Simulation summary

harmonic transition-state theory on RPBE//rev-vdW-DF2 run on HfI4* + SiCl3* → HfI3* + SiCl3I* over Si-terminated HfSi(210), with the axes ordered b < c < a (remark: close to its periodic image, so may depend on the cell's size; the barrier may be too low, as DFT didn't follow the whole path; a much lower path may exist) finished: log₁₀(k1/s⁻¹), forward step, per site with θ = 1 for each adsorbed reactant, T = 200 °C = -6.4, log₁₀(k1/s⁻¹), forward step, per site with θ = 1 for each adsorbed reactant, T = 300 °C = -3.1, log₁₀(k1/s⁻¹), forward step, per site with θ = 1 for each adsorbed reactant, T = 400 °C = -0.8
harmonic transition-state theory on optB88-vdW//rev-vdW-DF2 run on AlH3F* → AlH2F* + H* on the Al-terminated D0₂₃ ZrAl3(110) surface (remark: the same calculation in rev-vdW-DF2 missed its lab check on barriers; the saddle is mainly another motion than the bond's breaking) finished: log10 of the forward rate constant in s⁻¹ at 200 °C = 12.2, log10 of the forward rate constant in s⁻¹ at 300 °C = 12.3, log10 of the forward rate constant in s⁻¹ at 400 °C = 12.4, log10 of the site-normalized backward rate constant in s⁻¹ at unit coverages, 300 °C = 9.6
r²SCAN on r²SCAN+rVV10 geometries run on a-Y2O3, reaction Y-O + H2 → Y-H + H-O of one molecule with one Y-O bond, at one 2.29 Å bond picked for a low transition state, with the attacked Y bonded to 6 O, and the leaving O to 3 Y at angles of 104° and 151° to the bond (remark: the same calculation in r2SCAN+rVV10 missed its lab check on reaction energies; a learned potential made the glass; other bonds change too; the search is unsure in glasses with a metal; the attacked bond doesn't fully break) finished: ΔEr with respect to the isolated gas molecule and the empty glass host (exothermic if < 0) = 0.08 eV
rev-vdW-DF2 run on adsorbed SiH2I2 on tetragonal WSi2(112) (Si termination, Si precoverage 14.5 nm⁻²), 1.24 nm² cell (remark: this method missed its lab check on clean surfaces; the surface itself rearranges; the layer rearranges into a lower form than its reference; an adsorbed state may be short-lived; the search may have missed a lower arrangement of the layer) finished: binding energy to the surface (negative if bound) = -0.83 eV, change in adsorption energy relative to the clean surface (positive = weaker binding) = -0.20 eV
rev-vdW-DF2 run on reaction Rh(hfac)(CO)2* → Rh(CF3C(O)CC(CF3)O)(CO)2* + H* on Rh(111) precovered with 0.6 hfac per nm², 1.57 nm² cell, hfac: hexafluoroacetylacetonate finished: C–H distance in the transition state, breaking bond = 1.57 Å, magnitude of the imaginary frequency at the transition state in the rigid-slab approximation = 864 cm⁻¹, Bader charge on the adsorbate in the transition state (net) = -0.83 e, zero-point energy contribution to the forward activation barrier = -0.17 eV
DFT (PBEsol) run on O2 Sn1 [P42/mnm], rutile-type structure, in shear on (110) along [001], other stresses relaxed finished: Cauchy shear stress at 1.4% shear strain = 1.25 GPa, Cauchy shear stress at 3.5% shear strain = 3.12 GPa, Cauchy shear stress at 7% shear strain = 6.18 GPa, Cauchy shear stress at 10.5% shear strain = 9.13 GPa, Cauchy shear stress at 14% shear strain = 11.9 GPa, Cauchy shear stress at 17.5% shear strain = 14.3 GPa
optB88-vdW//rev-vdW-DF2 run on CH2OH adsorbate on Al/Cu-terminated θ-phase CuAl2(101) (remark: the same calculation in rev-vdW-DF2 missed its lab check) finished: E_form (ref. CH4(g), H2O(g), H2(g)) = 0.93 eV
PBEsol on rescaled r²SCAN geometries run on additional O atom in a-Mo36Si18N46, in one cell, at the highest saddle of the easiest endless path, with nearby atoms Si 1.77, Mo 2.04, Mo 2.14, Mo 2.37, Mo 2.51, Mo 2.61 Å away, without zero-point energy (remark: not checked against measurements; for H in metallic glasses such barriers are mostly above the measured ones; a learned potential made the glass) finished: overall activation barrier per atom for permeation from triplet O2 in the gas phase = -0.28 eV
TASK on r²SCAN geometries run on ZnO (P63mc) with Sr on 1.39% of the Zn sites (5.9×10²⁰ cm⁻³), periodic array of neutral dopants, at the undoped r2SCAN lattice, no spin-orbit coupling (remark: not checked against measurements) finished: impurity potential seen by electrons 0.54 eV from EC at a crystal momentum transfer of 0.40 Å⁻¹ (rms matrix element × V_cell) = 68 eV Å³
r²SCAN-D4//ωB97X-D3(BJ) run on gaseous GaH2(hmds), name: (bis(trimethylsilyl)amido)dihydridogallium (remark: not checked against measurements) finished: first adiabatic ionization energy = 7.66 eV, AEA = 0.57 eV, anion VDE = 1.59 eV
PBEsol ΔSCF on r²SCAN+rVV10 geometries run on adsorbate-free Ru(0001), C atom (bonded to 3 H and B, and to Ru of the surface; one of 3 alike) of intact adsorbed BMe3, coverage 0.99 per nm² (remark: its lab check passed, but had no case like this) finished: C 1s core-level binding energy relative to EF (calibrated against one experimental peak) = 283.70 eV
r2SCAN meta-GGA run on interstitial H at the (-111) twin boundary in monoclinic HfO2, most stable interstitial site, charge -1, one solute atom per 1.32 nm² (remark: not checked against measurements; no finite-size charge correction; the two grains differ in potential) finished: energy change on segregation from an interstitial site in bulk HfO2 (negative if energetically favourable) = -1.62 eV